First-principles data

Crystal & Space group & Case & Functional & Volume [Å³/atom] \\
\hline
Ag$_{5}$Sn & P-62m & - & HSE06 & 18.6 \\
BaB2GeO6 & R-3 & +0.75% uniaxial strain along [0001] & r²SCAN & 11.8 \\
Hg3ZnSe4 & R3m & - & HSE06 & 27.8 \\
LaFe$_{2}$Ge$_{2}$ & I4/mmm & - & GGA-PBEsol & 16.7 \\
SrCaNBr & P-3m1 & - & PET-OMat-S (machine-learned potential) & 22.9 \\
Al2Se2Te & I41md & - & r²SCAN & 29.0 \\
CaPtCuGe$_{2}$ & I-4m2 & - & SevenNet-0 (machine-learned potential) & 18.5 \\
Ti$_{2}$Ta$_{2}$Mo & P-1 & - & optPBE-vdW & 17.3 \\